Simulation summary

magnesium cobalt oxide MgCo2O3 (space group Cmc21) | PBE | energy of formation: -1.37 eV/atom
NbS2Te2W (space group P3m1) | rVV10 (remark: doubtful: it includes the strain energy of another functional's geometry) | energy of formation: -0.50 eV/atom
niobium tungsten silicide Nb4WSi5 (space group R-3m) | PBE | energy of formation: -0.07 eV/atom
GeSi (space group Cm) | PBE (remark: doubtful: it includes the strain energy of another functional's geometry) | energy of formation: 0.04 eV/atom
GeO4Si (space group P21212) | PBEsol | energy of formation: -2.24 eV/atom
AgPd2Sn intermetallic (space group F-43m) | PET-OMAD-S (machine-learned potential) | energy of formation: -0.29 eV/atom
Sb2Te (space group P4/nmm) | PET-OMAD-S (machine-learned potential) (remark: doubtful: it includes the strain energy of another functional's geometry) | energy of formation: 0.14 eV/atom
PbSiGe2 (space group R3m) | PBEsol (remark: doubtful: it includes the strain energy of another functional's geometry) | energy of formation: 0.24 eV/atom
yttrium gallium aluminum nitride YGaAl2N4 (space group P-42m) | PBE | energy of formation: -1.18 eV/atom
Co2O7PSn (space group Cm) | PBE+U | energy of formation: -1.92 eV/atom
FeBiCl (space group Pmn21) | SevenNet-0 (machine-learned potential) (remark: doubtful: it relaxed to a cell whose proportions differ from the given one's by over 8%) | energy of formation: -0.06 eV/atom
InGa intermetallic (space group Pm-3m) | r2SCAN | energy of formation: 0.12 eV/atom
AlAs5In5P (space group Pm) | PBE (remark: doubtful: it includes the strain energy of another functional's geometry) | energy of formation: -0.26 eV/atom
hafnium zirconium oxide Hf3ZrO8 (space group Amm2) | LDA (remark: doubtful: it includes the strain energy of another functional's geometry) | energy of formation: -3.89 eV/atom
BaSnHf2O6 (space group P4/mmm) | MS2 (remark: doubtful: it includes the strain energy of another functional's geometry) | energy of formation: -3.04 eV/atom
Cd2ClP (space group P3m1) | PBE (remark: doubtful: it includes the strain energy of another functional's geometry) | energy of formation: -0.40 eV/atom